Calculated properties

Q: What does GFN1-xTB (tight binding) give for V₂Ti₂HfN₅ (R3̄m) (-1.6% uniaxial strain parallel to [0001]) (remark: doubtful: it relaxed to a cell whose proportions differ from the given one's by over 8%)?
A: The energy relative to the unstrained structure is 1.468 meV per atom and the σ_uniaxial (tensile > 0) is -4.841 GPa.

Q: What does rigid-ion Morse (force field) give for NiCoO₂ (R3̄m) (-0.75% uniaxial strain parallel to [0001])?
A: The energy relative to the unstrained structure is 0.454 meV per atom and the σ_uniaxial (tensile > 0) is -2.056 GPa.